{"compound": "InGaZnO4 (amorphous, low density, 5.53 g/cm³)", "system": "Ga atom (bonded to 4 O at 1.82 to 1.87 Å) (the 2nd highest in coupling of 3 such), defect-free, quenched sample 1", "method": "LAK on r2SCAN geometries", "remark": "such values missed their lab check; a learned potential made the glass", "quadrupole coupling C_Q of ⁷¹Ga [MHz]": 12.8}
{"compound": "CH3CHC/Ir(211)", "method": "rev-vdW-DF2", "net Bader charge on the adsorbate [e]": -0.31, "work function change on adsorption (one adsorbate per 1.09 nm²) [eV]": -0.48, "highest harmonic wavenumber of the adsorbate [cm-1]": 3010}
{"compound": "reaction Ir(EtCp)(cod)* + H* → Ir(cod)* + EtCpH* on Al/Ir-terminated IrAl(110)", "system": "EtCpH: 1-ethylcyclopentadiene, cod: 1,5-cyclooctadiene", "method": "RPBE//rev-vdW-DF2", "remark": "the path may rise further; a lower path, on which other bonds change too, may exist; only an estimate, as no saddle converged", "activation barrier from the separately adsorbed reactants [eV]": 2.10}
{"compound": "Ta-doped InGaZnO4 (R3m, 25% of Ga sites substituted, 3.1×10²¹ cm⁻³)", "system": "crystal with Ga and Zn in separate layers, periodic array of neutral dopants, at the undoped r2SCAN lattice, no spin-orbit coupling", "method": "LAK on r2SCAN geometries", "remark": "the same calculation in HSE06 missed its lab check; dopant states pin the Fermi level, so the carrier count is an estimate", "rise of the absorption edge (undoped host with as many electrons in rigid bands) [eV]": 2.207, "optical effective mass (undoped host with as many electrons in rigid bands) [m_e]": 0.673, "unscreened plasma energy (undoped host with as many electrons in rigid bands) [eV]": 2.86}